First-principles data

the reaction CH3C(CH2)C(CH3)CH3* → dmbd* + H* on Ru(0001), dmbd: 2,3-dimethylbutadiene by rev-vdW-DF2 -> C-H bond length in the transition state (breaking bond) 1.34 Å, magnitude of the TS imaginary frequency with the slab atoms held fixed 323 cm-1, q_ads(TS), net Bader charge -0.37 e, ZPE(TS) − ZPE(reactant state) -0.14 eV
c-[C(CHC)CHCHCHCHCH]* + O* → c-[C(CC)CHCHCHCHCH]* + OH* on Mo(111) by rev-vdW-DF2 -> C-H bond length in the transition state (breaking bond) 1.52 Å, TS H···O distance (bond formation) 1.29 Å, magnitude of the TS imaginary frequency with the slab atoms held fixed 1620 cm-1, q_ads(TS), net Bader charge -2.85 e, ZPE(TS) − ZPE(reactant state) -0.23 eV
the reaction CH2CHCHCH* → CH2CHCHC* + H* on Rh(111) by rev-vdW-DF2 -> C-H bond length in the transition state (breaking bond) 1.56 Å, magnitude of the TS imaginary frequency with the slab atoms held fixed 772 cm-1, q_ads(TS), net Bader charge -0.30 e, ZPE(TS) − ZPE(reactant state) -0.12 eV